First-principles data

r²SCAN predicts that Y2AlF9 (#164) (remark: has imaginary modes) has a most imaginary phonon frequency of -34 cm-1, a highest phonon frequency of 694 cm-1 and a highest longitudinal phonon frequency at gamma of 694 cm-1. r²SCAN+rVV10 gives Sb2O2S (#11) (remark: has imaginary modes) a most imaginary phonon frequency of -105 cm-1, a highest phonon frequency of 672 cm-1 and a highest longitudinal phonon frequency at gamma of 659 cm-1.